Calculated properties

## fcc Pt
PBE0 results
m_spin(Pt): 0.57 μB